{"compound": "Pb2SSe(110) slab", "space_group": "P4/mmm", "system": "12.2 Å thick", "method": "r²SCAN", "electron affinity (EA) [eV]": 3.20}
{"compound": "GeSnTe2(010) slab", "space_group": "Cm", "system": "4.3 Å thick", "method": "rev-vdW-DF2", "electron affinity (EA) [eV]": 3.93}
{"compound": "cubic BaCl2", "space_group": "Fm-3m", "system": "(110) surface, 15.5 Å film", "method": "PBEsol+D3(BJ)", "electron affinity (EA) [eV]": 0.57}
{"compound": "AlSb", "space_group": "F-43m", "system": "(110) surface, 13.2 Å film", "measured": "electron affinity 3.65 eV (single crystal, (110) face, photoelectric threshold minus gap)", "method": "RPBE", "electron affinity (EA) [eV]": 3.98}
{"compound": "GaSb (gallium(III) antimonide)", "system": "(110) surface, 8.6 Å thick", "measured": "electron affinity 4.06 eV (single crystal, (110) face, photoelectric threshold minus gap)", "method": "PBEsol", "electron affinity (EA) [eV]": 4.05}
{"compound": "MoSe4W", "space_group": "Pmma", "system": "2D slab, 2-layer-thick film", "method": "optB86b-vdW", "electron affinity (EA) [eV]": 4.07}
{"compound": "Sb2Te3 (diantimony tritelluride)", "space_group": "R-3m", "system": "2D slab, layer number N = 1", "method": "PBE+D3(BJ)", "electron affinity (EA) [eV]": 4.14}
{"compound": "CdPSe3", "space_group": "R-3", "system": "2D slab, 2-layer-thick film", "method": "rev-vdW-DF2", "electron affinity (EA) [eV]": 4.69}
{"compound": "Bi2InSbTe6", "system": "2D slab", "method": "PBEsol", "remark": "doubtful", "electron affinity (EA) [eV]": 4.53}
{"compound": "GaInN2(11-20) slab", "space_group": "P3m1", "system": "8.4 Å thick", "method": "revPBE+D3(BJ)", "electron affinity (EA) [eV]": 4.41}
{"compound": "VCoSi", "system": "(110) film, about 12 Å thick (on the ordered crystal's own axes)", "method": "r²SCAN", "electron affinity (EA) [eV]": 4.41}
{"compound": "CSc2Se(11-20) slab", "space_group": "R3m", "system": "9.5 Å thick", "method": "PBE", "electron affinity (EA) [eV]": 2.99}